{"compound": "ScGa2AlN4", "space_group": "P3m1", "system": "Zn substituting for Al, 1 in 4", "method": "DFT (PBE)", "length of lattice vector a [Å]": 3.273, "lattice constant c [Å]": 10.63, "⟨d⟩ from the doped site to its 4 NNs [Å]": 2.069, "ΔV_atom/V_atom [%]": 1.138}
{"compound": "La2YLuO6", "space_group": "Cm", "method": "HSE06@PBE", "calculated bandgap energy [eV]": 5.68}
{"compound": "Hg2AlIn3Te8", "space_group": "C2", "method": "PBEsol+D3", "me* [m_e]": 0.08}
{"compound": "HfSnPtSe6", "space_group": "P3m1, No. 156", "system": "neutral Se vacancy (V_Se) (site 4 of 6), 36-atom cell, from the pure elements", "method": "DFT (PBE)", "remark": "doubtful: it includes the strain energy of another functional's geometry", "ΔEf [eV]": 3.53}
{"compound": "YScInN3", "space_group": "P3m1, No. 156", "system": "neutral Y vacancy (V_Y), 24-atom cell, from the pure elements", "method": "DFT-LDA", "ΔEf [eV]": 8.92}
{"compound": "ZrTaC2", "space_group": "R-3m, No. 166", "system": "neutral N interstitial (N_i), 28-atom cell", "method": "DFT (PBE)", "DOS within ~0.4 eV of EF [states/eV per atom]": 0.269}
{"compound": "PtSe2", "system": "free-standing 2D crystal", "method": "DFT (PBE)", "length of lattice vector a [Å]": 3.749, "average nearest-neighbour interatomic distance [Å]": 2.529, "vertical distance between the top and bottom atoms [Å]": 2.614, "average bond length from Se to its 3 closest atoms [Å]": 2.529}
{"compound": "CrF3", "space_group": "R-3c, No. 167", "system": "neutral H interstitial (H_i), 32-atom cell", "method": "BLYP", "total spin magnetic moment of the cell [Bohr magnetons]": 25, "largest local spin magnetic moment μ_spin [Bohr magnetons]": 2.933}